Simulation summary

Q: What does HSE06//r2SCAN+rVV10 give for the reaction O(g) → O(surface) on O/Si0.5Ge0.5(100)-p(2×2) (buckled dimers) at 9.8 O nm⁻², from the clean surface (in-plane supercell area: 1.23 nm2) (remark: r2SCAN+rVV10 missed its lab check on metals; a rebuilt layer, which a real surface needn't reach; one random arrangement of the alloy)?
A: The coverage-averaged reaction energy, 0 → this coverage is -6.72 eV.

Task: estimate the r2SCAN on HSE06 geometries result for a nearest-neighbor S(O)–B(Si) pair in α-quartz SiO2 (space group P3221, #154) (+2 charge state, S = 1/2, symmetry close to C1).
Answer: total boron spin population 0.00 electrons, total oxygen spin population 0.30 electrons, total sulfur spin population 0.70 electrons and total silicon spin population 0.00 electrons

Q: What does B3LYP-D4/C-PCM give for the aqueous oxidation of the Ge-H bond of Ge(SiH3)3-H (a cluster model of SiGe) by H2O2 with F⁻ (3 further explicit waters, etchant at 1 mol/L, its parts already together, one-step oxidation) (remark: this method missed its lab check; B3LYP-D4 and ωB97M-V disagree, so the saddle may be misplaced; ωB97M-V's barriers for Ge and SiGe are far above those from measured etch rates)?
A: The free-energy increase ΔG at 25 °C between the two states identified by ωB97M-V as setting the barrier is 115.2 kJ mol⁻¹.

Task: estimate the GGA-PBEsol result for a nearest-neighbor O(i)–P(Ge) pair in α-Ge (at the measured lattice, charge +1, Cs symmetry, local vibrational mode: the highest of 4, shared by the defect's O and P).
Answer: harmonic frequency calculated in the 64-atom host supercell with one k-point 935 cm-1

Q: What does harmonic transition-state theory on r2SCAN+rVV10//rev-vdW-DF2 give for the reaction CO2* → CO* + O* on Mo(321) precovered with 9.0 CO per nm² (periodic surface cell of 1.11 square nanometres) (remark: the same calculation in rev-vdW-DF2 missed its lab check on clean surfaces' barriers; the surface itself rearranges; the layer rearranges into a lower form than its reference; the layer rearranges into a higher form than its reference, and a lower one may exist; the layer has a lower arrangement that the search missed; the barrier may be far too high, as the path may not begin at the reactant's lowest pose; the search may have missed a lower arrangement of the layer)?
A: The common logarithm of the rate constant of the back reaction in s⁻¹ per site, at 300 °C and unit coverages is 1.2.

Task: estimate the rev-vdW-DF2 result for the band of the Mo-N stretch of N bonded to Mo and Si (mixed with the Si-N stretch of N bonded to Mo and Si; twist of NH2 bonded to two Si; one mode per cell) at the reacting site before the step N-MoF5* + NH3 → N-MoF4(NH2)* + HF (earlier: MoF6 binds at N-H and loses F as HF; one surface proton had also moved) on β-Si3N4(0001) surface terminated with 6.0 NH2 and 6.0 NH per nm² (slab model with a cell area of 1.5 nm²) (remark: not checked against measurements).
Answer: absolute IR intensity A per cell (E-field perpendicular to the surface) 220 km/mol

Task: estimate the r²SCAN result for an O atom (bonded to 2 In and 1 Ga; 3.40 Å from the defect) at interstitial H (charge +1; as a hydroxyl; nearest metals Ga at 2.5 Å, Zn at 2.6 Å, Zn at 2.8 Å, In at 2.9 Å and In at 2.9 Å) in amorphous 2:3:1 indium-gallium-zinc oxide (remark: not checked against measurements; a learned potential made the glass; without the cell's charged background, about 0.2 eV higher per unit of positive charge; with the core hole its sign may differ).
Answer: initial-state O 1s core-level binding energy shift relative to the O average in the defect-free film -0.18 eV and ΔEB(O 1s, initial state) with respect to the same site in the defect-free cell 0.33 eV

Task: estimate the r2SCAN (VASP) result for Ga substituting for Au at the (111) coherent twin boundary in Au (space group Fm-3m, #225) (remark: not checked against measurements).
Answer: segregation energy at the site closest to the fault plane (negative = bound) -0.023 eV

Task: estimate the G0W0@ωB97X-D3(BJ)//ωB97X-D3(BJ) result for gaseous WO2Br2 (name: dibromodioxotungsten) (remark: not checked against measurements).
Answer: binding energy of occupied level 1 counted down from the HOMO, degenerate levels counted once 11.5 eV, binding energy of occupied level 2 counted down from the HOMO, degenerate levels counted once 11.6 eV, binding energy of occupied level 3 counted down from the HOMO, degenerate levels counted once 11.7 eV, binding energy of occupied level 4 counted down from the HOMO, degenerate levels counted once 12.2 eV, binding energy of occupied level 5 counted down from the HOMO, degenerate levels counted once 12.2 eV and binding energy of occupied level 6 counted down from the HOMO, degenerate levels counted once 12.7 eV

Q: What does r2SCAN+rVV10 give for the band of the rock of CH3 bonded to N (mixed with the antisymmetric N-C stretch of CH3 bonded to N; the 3rd highest in wavenumber of 4 such; one mode per cell) at the reacting site after the step Hf(NMe2)4 → Hf(NMe2)3* + NMe2* on bare Ru(0001) surface (slab model with a cell area of 1.0 nm²) (remark: such values missed their lab check in r2SCAN+rVV10; the product may have lower forms)?
A: The band position (harmonic approximation) is 1035 cm-1 and the harmonic band position after H → D exchange is 806 cm-1.

Q: What does GGA-PBEsol give for indium and gadolinium co-doped AlN, hexagonal BN-like polymorph with planarity enforced, 12.5% and 12.5% of cation sites respectively (fully relaxed, single Al36In6Gd6N48 SQS) (remark: the same calculation in HSE06 missed its lab check; 4f levels left out)?
A: The calculated bandgap (counting any defect levels) is 1.84 eV.

Q: What does r2SCAN+rVV10 give for the band of the Hf-Cl stretch of Cl bonded to Hf (mixed with the antisymmetric Hf-O stretch of OH bonded to two Hf; the higher in wavenumber of 2 such; one mode per cell) at the reacting site after the step O-HfCl3* + H2O → O-HfCl2(OH)* + HCl (earlier: HfCl4 binds at O-H and loses Cl as HCl) on amorphous HfO2 surface carrying 6.7 × 10¹⁴ OH/cm² (slab model with a cell area of 1.2 nm²) (remark: one small patch, and a learned potential made the glass; the product may have lower forms; less sure, as it couples to atoms that were held)?
A: The assigned motion's contribution to the vibrational band is 64 %.